First-principles data

1. ClF3 on O-precovered Ru(0001) (quarter monolayer, hcp hollows, 2×2 periodicity), non-dissociative adsorption, θ = 0.99 nm⁻²: r²SCAN+rVV10 (remark: partly dissociated, with a bond stretched by over 18%; at best metastable, as a reacted form is lower in r2SCAN+rVV10) length of the shortest adsorbate-to-surface F-Ru bond 2.05 Å, largest change in d(Cl–F) from the free to the adsorbed molecule 0.439 Å